| Formula | Space group | System | Theory | Remark | Result |
|---|---|---|---|---|---|
| Ca2ZrPd9 | P4/mmm | - | r2SCAN meta-GGA | - | lattice parameter a 4.057 Å; unit cell dimension c 12.20 Å |
| MoSeTe | P-3m1 | neutral Vac(Se) defect (site 2 of 2), 36-atom supercell | HSE06 hybrid DFT | doubtful | net μ_spin per cell 0.500 μB; maximum site-projected spin moment 0.189 μB |
| Mo3VS4Te4 | Pm | Cl substituting for Te (site 3 of 4), 1 in 8 | HSE06+D3(BJ) | - | substitution energy E_sub -0.13 eV |
| Zr2MoCu | - | (110) film, about 7 Å thick | GGA-PBEsol | - | workfunction 4.27 eV |
| V4AlC2 | Cmcm | Se(C) defect, site fraction 1/12 | GGA-PBEsol | - | substitution energy E_sub 2.37 eV |
| Y5Ir3 | P63/mcm | Lu(Y) defect (14-fold site), site fraction 1/20 | GGA-PBEsol | - | substitution energy E_sub -0.21 eV |
| (001)-oriented BaPd4Ge4 surface | I4/m | 9.5 Å thick layer | r2SCAN meta-GGA | - | mean nearest-neighbor separation 2.572 Å; film thickness measured between the outermost atomic centers 7.385 Å; shortest interatomic contact 2.422 Å |
| hexagonal ZnIn2S4 | P-3m1 | Br(S) defect (site 1 of 4), site fraction 1/24 | rev-vdW-DF2 | - | calculated energy separation between the highest filled and lowest empty states 0.000 eV |